DFT-r2SCAN run on rock-salt InSe (Fm-3m), (111) surface finished: surface energy = 0.1 J/m2
RPBE run on ScCoNi (Imma), (101) surface finished: adsorption energy of whole N2 in RPBE = -0.89 eV
DFT-PBE run on HgIn(11-20) surface (#166) finished: work function = 3.9 eV
Our DFT code (PBE) run on Cu Σ11(113) GB with B solute finished: work of separation = 3.04 J/m², segregation energy = -1.17 eV per solute, segregation energy of the least bound solute = -1.17 eV, boundary expansion = 0.246 Å
DFT-r2SCAN run on RaCeN2 (P4/nmm) finished: density = 7.56 g/cm³, cohesive energy = 4.93 eV/atom
r2SCAN+rVV10 run on Li2SnF6 (lithium hexafluorostannate) (#162) (remark: or more) finished: electrons' distance to the next band at their edge = 5.00 eV, electrons' least distance to the next band, among the states near their edge = 5.00 eV
r2SCAN+rVV10 run on ThTe3 (P21/m), (001) surface finished: semilocal electron affinity = 5.05 eV, semilocal ionisation energy = 5.72 eV
r2SCAN+rVV10 run on NaBiO2 (C2/c) finished: net moment = 0.0 μB/atom
optB86b-vdW run on Ca2(O2)Cl2 (C2/m) finished: net moment = 0.0 μB/atom
r2SCAN+rVV10 run on vacancy-ordered double perovskite cesium titanium(IV) chloride finished: net moment = 0.0 μB/atom
DFT-r2SCAN run on TiBH (#63) finished: density = 4.19 g/cm³, energy above competing phases = 87 meV/atom, cohesive energy = 5.15 eV/atom, states at Fermi level = 0.19 per eV per atom
DFT-r2SCAN run on CaPdH2 (#123) finished: energy of formation = -0.6 eV/atom
r2SCAN+rVV10 run on InHf2Te4 (#160) finished: largest atomic moment = 0.06 μB, magnetisation = 0.01 T, size of the spin polarisation at Fermi level = 5 %
r2SCAN+U run on gillespite-type CaCrSi4O10 (remark: the magnetic order is undecided) finished: net moment = 0.0 μB/atom
VASP (PBEsol) run on WS2 with 5% MoS2, doped with 10^20.46 cm⁻³ Nb, grown at 1000 °C with anion share 0.7 (remark: an upper limit) finished: log10 of the compensating charge per cm³ = 12
RPBE run on PdPtCu(10-2) surface (#10) finished: adsorption energy of O by RPBE = 1.12 eV, adsorption energy of OH by RPBE = 0.35 eV, adsorption energy of O less that of OH by RPBE = 0.77 eV